[GGA-PBE] SnGe₂ [No. 164]: lattice constant a = 4.289 angstrom, length of lattice vector c = 10.52 angstrom, density = 5.232 g/cm^3, mean nearest-neighbour (NN) spacing = 2.550 angstrom, smallest separation between two non-hydrogen atoms = 2.499 angstrom
[GGA-PBE] ScAlO₃ (scandium orthoaluminate) [No. 12], (001) surface plane, thickness t = 11.5 Å: calculated minimum direct band gap = 3.374 eV